Calculated properties

Compound; System; Functional; Remark; Shortest Zr–O bond [Å]; Zr-O bond length (max) [Å]; Zr–O bond length to the adsorbate [Å]
hydroxylated monoclinic ZrO2(-111), with 4.5 bridging OH per nm²; "surface Zr atom (bonded to 6 O, and to O of the adsorbate; 1.3 Å below the adsorbate-free surface's top heavy atom) beside intact adsorbed MeSO3H, coverage 0.75 per nm²"; r2SCAN+rVV10; "at best metastable, as a reacted form is lower; a bond of the surface opens"; 2.05; 2.35; 2.27